DFT results

r2SCAN+rVV10 run on ZrOSCl6 (P21/c) finished: electron density-of-states effective mass = 4.8 m_e, effective DOS Nc (T = 300 K) = 2.6e+20 cm⁻³, energy distance from the lowest conduction band to the next = 0.00 eV, effective hole mass = 6.9 m_e, hole DOS effective mass = 10 m_e, Nv at room temperature = 8.3e+20 cm⁻³
r²SCAN run on Mg2RuZn6 (C2/m) finished: interband part of Im ε(ω) at a photon energy of 3 eV = 16, interband part of Im ε(ω) at a photon energy of 5 eV = 5.9
r2SCAN+rVV10 run on C11H14N2OS (P-1) finished: ⟨V_Bader⟩(C) = 9.3 Å^3, ⟨V_Bader⟩(H) = 6.0 Å^3, ⟨V_Bader⟩(O) = 17.5 Å^3, ⟨V_Bader⟩(N) = 13.1 Å^3, ⟨V_Bader⟩(S) = 31.2 Å^3
r2SCAN+rVV10 run on rubidium indium zirconium bromide (RbInZrBr6) (P-31c) finished: atomic volume = 38 Å³/atom
r2SCAN+rVV10 run on As4 Cs2 Ge1 Zn3 (C222) finished: Re(ε) at 633 nm = 12, optical dielectric constant (imaginary part, 633 nm) = 2.0
r²SCAN run on Tm-Tl compound TmTl (Pm-3m) finished: ħω_p (intraband, unscreened) = 5.12 eV, lowest bulk plasmon energy = 11.31 eV, negative of the ratio of the real to the imaginary part of the permittivity at 633 nm = 0.20, solar-weighted absorptance of an optically thick sample = 35 %, daylight transmission at 10 nm thickness = 18 %, interband ε2 averaged over 800–2500 nm = 36
r2SCAN+U run on NiSe3O9 (Cc) finished: ⟨V_Bader⟩(Ni) = 8.9 Å^3, ⟨V_Bader⟩(Se) = 11.1 Å^3, ⟨V_Bader⟩(O) = 15.8 Å^3
r2SCAN+rVV10 run on strontium scandium phosphide (Sr3ScP3) (P21/c) finished: effective mass of electrons = 1.90 m_e
HSE run on calcium cerium plutonium nitride (Ca3CePu2N6) (C2/m) finished: calculated band-gap energy = 1.3 eV
r²SCAN run on YZr2Cu6 (P6/mmm) finished: DOS at the Fermi level = 0.66 per eV per atom
r2SCAN+rVV10 run on C3H6LiO7P (P-1) finished: formation enthalpy = -1.2 eV/atom
r²SCAN run on CoNi5Pd2 (Immm) finished: resistivity × MFP, worst axis = 14.1 ×10⁻¹⁶ Ω m², charge-current spin polarization Pj = 47 %